Q: What does RPBE//rev-vdW-DF2 give for BHCl₂(a) → BHCl(a) + Cl(a) on the Ir(111) facet (remark: not checked against measurements)?
A: The reaction energy (each species adsorbed separately) is -0.33 eV.

Q: What does rev-vdW-DF2 give for Ru(cyclo-C(CHCH₃)CHCHCHCHCH)* → Ru* + cyclo-C(CHCH₃)CHCHCHCHCH* on Ru(101̄1) (remark: this method puts whole depositions too far uphill)?
A: The reaction energy (each species adsorbed separately) is -0.20 eV.

Task: estimate the HSE06-D3(BJ)//r2SCAN+rVV10 result for the reaction [C2F3O2]* + Ru(EtCp)2 → EtCp* + [C2F3O2]Ru(EtCp) (Ru(EtCp)2 = bis(ethylcyclopentadienyl)ruthenium) at a full inhibitor layer of CF3COOH (bound by CF3COOH + OH* → C2O2F3* + H2O; 3.4 per nm²), less one molecule per cell, on amorphous SiO2 with 4.1 OH per nm² (1.45 nm² cell) (remark: not checked against measurements; one patch of a glass that a learned potential made; the by-product is still bonded; the slab has a lower form).
Answer: reaction energy (from the separated reactants to an intermediate that still holds the by-product) 1.75 eV

Q: What does r2SCAN+rVV10 give for the reaction [S]* + Mo(CO)6 → [S]Mo(CO)5* + CO at a full inhibitor layer of hexanethiol (bound by HexSH → C6H13* + S* + ½ H2; 2.6 per nm²) on bare Mo(110) (1.54 nm² cell) (remark: not checked against measurements)?
A: The reaction energy (from the separated reactants to the adsorbed products) is 0.32 eV.

Task: estimate the optB88-vdW//rev-vdW-DF2 result for the TiSi(210) surface reaction SiH₄* → SiH₃* + H* (Si-terminated slab, cell edges b < c < a) (remark: not checked against measurements).
Answer: reaction energy (each species adsorbed separately) -0.02 eV